DFT results

We ran HSE06-D3(BJ)//r2SCAN+rVV10 on the reaction Al (second layer) + Ge (top layer) → Al (top layer) + Ge (second layer) (direct exchange between the top two layers; the two bonded atoms swap places directly, with no adatom or vacancy to help) on bare germanium (001) wafer surface, 2×1 reconstructed (lateral cell area of 2.56 nm²) (remark: not checked against measurements; its electronic state is in doubt) and found that its ΔE‡ is 1.47 eV and its reverse barrier is 1.85 eV.

When the ligand transfer F* + SiHCl(CH3)2 → H* + SiFCl(CH3)2, which hands H to a top Hf atom (originally bonded to 5 F and 1 O) on am-HfO2 with 6.7 F per nm² of surface (A = 1.19 nm² per surface cell) is calculated with rev-vdW-DF2//r2SCAN+rVV10 (remark: r2SCAN+rVV10 missed its lab check on barriers; a higher saddle may lie on the way; one patch of a glass that a learned potential made; the barrier may be largely the molecule's release from another site; the surface is metastable, as it has a lower form), the intrinsic barrier from the adsorbed state is 1.39 eV, the TS energy relative to separated reactants is 0.53 eV, the reverse reaction barrier with the products still adsorbed is 0.05 eV and the overall activation barrier including product desorption (maximum energy increase from any state to a subsequent one) is 1.60 eV.

We ran r2SCAN+rVV10 on the reaction O-H* + Ru(EtCp)(NC4H4) → O-Ru(EtCp)* + pyrrole (Ru(EtCp)(NC4H4) = (ethylcyclopentadienyl)(pyrrolyl)ruthenium) on a-Ta2O5 (4.7 OH/nm²) (slab cell with a surface area of 1.27 nm²) (remark: this method missed its lab check on barriers; a lower path may exist; one patch of a glass that a learned potential made; the slab has a lower form) and found that its transition-state energy relative to the adsorbed state is 1.23 eV and its TS energy relative to separated reactants is -0.72 eV.

We ran ωB97M-V//r2SCAN+rVV10 on the reaction N-H* + SiMe2(NMe2)2 → N-SiMe2(NMe2)* + HNMe2 (SiMe2(NMe2)2 = bis(dimethylamino)dimethylsilane) on AlN(0001) with 0.75 ML NH2 + 0.25 ML NH3 on the surface Al atoms (slab cell with a surface area of 1.00 nm²) (remark: r2SCAN+rVV10 missed its lab check on barriers; the polar slab has an unscreened field) and found that its transition-state energy relative to the adsorbed state is 2.54 eV and its TS energy relative to separated reactants is 1.86 eV.

When the reaction C2H3O2* + H2O → AcOH + OH* at a full inhibitor layer of acetic acid (bound by AcOH → C2H3O2* + ½ H2; 6.7 per nm²) on Cu(111) (clean surface) (slab cell with a surface area of 1.48 nm²) is calculated with r2SCAN+rVV10 (remark: this method missed its lab check on layers' densities and losses; includes a rearrangement of the surface; other bonds change too), the transition-state energy relative to the adsorbed state is 0.44 eV.

When the reaction Ti-O + H2O → Ti-OH + H-O of one molecule with one Ti-O bond in amorphous phase of TiO2 (attack on Ti bonded to 6 O, cleaving one typical 1.77 Å bond to O that bridges 2 Ti at 155°) is calculated with PBE0-D3(BJ) on r2SCAN+rVV10 geometries (remark: barely checked against measurements; a learned potential made the glass; other bonds change too; probably about 0.2 eV too low, to judge by coupled cluster on molecules; the search is unsure in glasses with a metal; includes the molecule's move from another atom, where it may react more easily; the attacked bond doesn't fully break), the activation energy relative to the molecule's lowest-energy state next to the bond is 0.78 eV.

We ran rev-vdW-DF2 on r2SCAN+rVV10 geometries on the reaction Ti-O + H2O → Ti-OH + H-O of one molecule with one Ti-O bond in amorphous phase of SrTiO3 (single representative site, bond length 1.83 Å, nearest neighbors 5 O for the attacked Ti and 2 Ti and 2 Sr for the leaving O, whose other bonds lie at 90°, 94° and 129° to the breaking bond) (remark: barely checked against measurements; a learned potential made the glass; other bonds change too; probably about 0.2 eV too low, to judge by coupled cluster on molecules; the search is unsure in glasses with a metal; includes the molecule's move from another atom, where it may react more easily; the attacked bond doesn't fully break) and found that its activation energy relative to the molecule's lowest-energy state next to the bond is 0.91 eV.

We ran r2SCAN+rVV10 on the reaction O-H* + PH2(tBu) → O-PH(tBu)* + H2 (PH2(tBu) = (tert-butyl)phosphine) on a-SiO2 (4.1 OH/nm²) (slab cell with a surface area of 1.45 nm²) (remark: this method missed its lab check on barriers; one patch of a glass that a learned potential made; the slab has a lower form) and found that its transition-state energy relative to the adsorbed state is 2.81 eV and its TS energy relative to separated reactants is 1.96 eV.

We ran rev-vdW-DF2//r2SCAN+rVV10 on the reaction BH3(g) → BH2* + H* (dissociative adsorption; BH2 goes to the B atom and H to the Ge atom) at the two atoms of one dimer (bare Ge and bare B) on clean Ge(001)-2×1 (2.56 nm² cell) (remark: r2SCAN+rVV10 missed its lab check on barriers; a higher saddle may lie on the way; a lower path may exist; the saddle covers only a later part of the step) and found that its forward reaction barrier from the adsorbed state is 0.62 eV, its transition state energy with respect to the isolated reactants is -1.27 eV and its reverse barrier is 0.13 eV.

We ran HSE06-D3(BJ)//r2SCAN+rVV10 on the etch step (*Si)(*SiF)2SiF + H2O(g) + H2O(g) → (*Si)(*SiF)2Si(OH) + HF(g) + H2O(g) (H2O replacing F, with a second H2O as the proton's relay) on (110) surface of silicon with every outermost atom terminated by a single fluorine atom (1.25 nm² slab model) (remark: r2SCAN+rVV10 missed its lab check on barriers; a higher saddle may lie on the way) and found that its ΔE‡ relative to the adsorbed reactants is 0.91 eV, its barrier height relative to the separated reactants is -0.07 eV, its E(TS) − E(adsorbed products) is 0.13 eV and its overall Ea (max. rise from any state to a later one, incl. desorption) is 1.14 eV.

When the reaction Si-H* + Ru(EtCp)2 → Si-Ru(EtCp)* + EtCpH (Ru(EtCp)2 = bis(ethylcyclopentadienyl)ruthenium) on H/4H-SiC(0001) (one H on every first-layer Si) (slab cell with a surface area of 0.98 nm²) is calculated with r2SCAN+rVV10 (remark: this method missed its lab check on barriers; a lower path may exist; crowded by its periodic images; on the hexagonally stacked one of this polytype's two terraces; the saddle covers only part of the step; the saddle may be that of another motion), the transition-state energy relative to the adsorbed state is 3.37 eV.

When the etch step NF3(g) → F (on 1 Mg) + NF2 (on 3 Mg and 1 O) (NF3 breaking its N-F bond) on bare MgO(100) (1.41 nm² cell) is calculated with r2SCAN+rVV10 (remark: not checked against measurements), the ΔE‡ relative to the adsorbed reactants is 1.01 eV, the barrier height relative to the separated reactants is 0.66 eV, the reverse barrier is 1.53 eV and the overall reaction barrier, taken as the greatest climb from any state to one after it is 1.01 eV.

When the etch step (*N)2(*NH)SiF + HF(g) → (*N)(*NH)SiF2 + *NH (HF breaking the Si-N back bond (to *N), with a neighbouring group of the surface as the proton's relay) on (0001) surface of β-Si3N4 with 6.0 NH2 nm⁻² and 6.0 NH nm⁻² (A = 1.50 nm² per surface cell) is calculated with rev-vdW-DF2//r2SCAN+rVV10 (remark: r2SCAN+rVV10 missed its lab check on barriers), the intrinsic barrier from the adsorbed state is 2.14 eV, the TS energy relative to separated reactants is 1.40 eV and the reverse barrier is 1.17 eV.

When the reaction Ge-H* + PH3 → Ge-PH2* + H2 on Si0.5Ge0.5(100)-(2×1), with one H on each dimer atom (1.22 nm² cell) is calculated with HSE06-D3(BJ)//r2SCAN+rVV10 (remark: r2SCAN+rVV10 missed its lab check on barriers; one random arrangement of the alloy), the transition-state energy relative to the adsorbed state is 2.24 eV and the TS energy relative to separated reactants is 1.91 eV.

We ran PBE0-D3(BJ) on r2SCAN+rVV10 geometries on the reaction Zr-O + H2 → Zr-H + H-O of one molecule with one Zr-O bond in amorphous ZrO2 (at one 2.16 Å bond picked for a low product, with the attacked Zr bonded to 6 O, and the leaving O to 3 Zr at angles of 101° and 102° to the bond) (remark: barely checked against measurements; a learned potential made the glass; other bonds change too; probably about 0.2 eV too low, to judge by coupled cluster on molecules; the search is unsure in glasses with a metal; the attacked bond doesn't fully break) and found that its activation energy relative to the molecule's lowest-energy state next to the bond is 0.03 eV.

We ran HSE06-D3(BJ)//r2SCAN+rVV10 with a ωB97M-V cluster correction on the reaction SiHCl3(g) → SiCl3* + H* (dissociative adsorption) at two bonded surface atoms (bare Ge and bare Ge) on otherwise H-covered Ge(110) (1.36 nm² cell) (remark: r2SCAN+rVV10 missed its lab check on barriers) and found that its forward reaction barrier from the adsorbed state is 1.04 eV, its transition state energy with respect to the isolated reactants is 0.54 eV, its reverse barrier is 2.26 eV and its effective energy barrier (largest climb from any state to any later state on the path) is 1.04 eV.

When the reaction MeOH → OMe* + H* (dissociative adsorption) on Mo(110) with a half-monolayer (2×1) array of O adatoms in 3-fold hollow positions (lateral cell area of 1.12 nm²) is calculated with r2SCAN+rVV10 (remark: this method missed its lab check on barriers), the forward reaction barrier from the adsorbed state is 0.32 eV, the transition state energy with respect to the isolated reactants is -0.69 eV and the reverse barrier is 0.24 eV.

When the reaction 2 As (top layer) → As2(g) + a dimer vacancy (desorption of a group V dimer) at the two atoms of one dimer (bare As and bare As) on clean strained-Si (001) surface (2×1, +3.0% in-plane strain) (lateral cell area of 2.51 nm²) is calculated with HSE06-D3(BJ)//r2SCAN+rVV10 (remark: not checked against measurements; no saddle was found), the ΔE‡ (from the start of the path) is 5.62 eV and the effective energy barrier including the desorption step (largest climb from any state to any later state) is 5.66 eV.

We ran HSE06-D3(BJ)//r2SCAN+rVV10 on the ligand transfer F* + BCl3 → Cl* + BFCl2, which hands Cl to a top Zr atom (originally bonded to 6 F) on β-ZrF4(-111) (1.80 nm² cell) (remark: r2SCAN+rVV10 missed its lab check on barriers) and found that its intrinsic barrier from the adsorbed state is 0.52 eV, its TS energy relative to separated reactants is -0.02 eV, its reverse reaction barrier with the products still adsorbed is 0.77 eV and its overall activation barrier including product desorption (maximum energy increase from any state to a subsequent one) is 0.52 eV.

When the reaction Si-N + NH3 → Si-NH2 + H-N of one molecule with one Si-N bond in hydrogenated amorphous silicon nitride (a-SiN:H, 20 at.% H, Si44N62H26 supercell) (for the bond with the lowest-energy transition state found) is calculated with r2SCAN+rVV10 (remark: barely checked against measurements; the glass is a bond-switching model; probably about 0.2 eV too low, to judge by coupled cluster on molecules), the activation energy relative to the molecule's lowest-energy state next to the bond is 0.67 eV.

We ran r2SCAN+rVV10 on the reaction Ga(CH3)3(g) → Ga(CH3)2* + CH3* (dissociative adsorption; Ga(CH3)2 goes to the As atom and CH3 to the Ga atom) at the two atoms of one dimer (bare Ga and bare As) on bare GaAs (001) face with the α variant of the centered 4×4 reconstruction (middle dimer of the dimer group, 1.28 nm² slab cell) (remark: this method missed its lab check on barriers; no saddle was found; the barrier from the intact adsorbed state is unknown) and found that its ΔE‡ (from the start of the path) is 0.00 eV.

We ran rev-vdW-DF2//r2SCAN+rVV10 on the reaction O-H* + O-GaMe2* → (O)2GaMe* + CH4 (later ligand exchange; following O-H* + GaMe3 → O-GaMe2* + CH4; the grafted Ga is bonded to one O and one OH of the surface) on hexagonal wurtzite ZnO(0001) surface hydroxylated with 5.6 bridge-bonded OH per nm² (lateral cell area of 1.08 nm²) (remark: r2SCAN+rVV10 missed its lab check on barriers; may be largely strain; the polar slab has an unscreened field) and found that its activation barrier relative to an intermediate is 1.10 eV and its reverse barrier height with respect to an intermediate is 0.88 eV.

When the reaction Si-N + H2O → Si-OH + H-N of one molecule with one Si-N bond in amorphous silicon nitride with excess silicon and 13 at.% incorporated H (SiN:H, simulated as Si52N56H16) (averaged over 3 representative bonds) is calculated with PBE0-D3(BJ) on r2SCAN+rVV10 geometries (remark: barely checked against measurements; the glass is a bond-switching model; probably about 0.2 eV too low, to judge by coupled cluster on molecules; many such bonds gave no path; at some sites the attacked bond doesn't fully break; at some sites it includes the molecule's move from another atom, where it may react more easily), the activation energy relative to the molecule's lowest-energy state next to the bond is 1.89 eV.

When the reaction O-H* + MoO2Cl2 → O-MoO2Cl* + HCl on TiN(111) capped by 1 ML O in the next-layer N positions, with one in three O bearing H (slab cell with a surface area of 0.93 nm²) is calculated with rev-vdW-DF2//r2SCAN+rVV10 (remark: r2SCAN+rVV10 missed its lab check on barriers; crowded by its periodic images; the adsorbed molecule is an ion; the path was followed in a higher electronic state), the transition-state energy relative to the adsorbed state is 0.77 eV.